Calculated properties

When a Ga atom (bonded to 4 O at 1.81 to 1.93 Å) in low-density a-InGaZnO4 model with ρ = 4.75 g·cm⁻³ (quenched sample no. 4, free of defects) is calculated with LAK on r2SCAN geometries (remark: such values missed their lab check; a learned potential made the glass), the C_Q (e²qQ/h) of ⁷¹Ga is 26.8 MHz.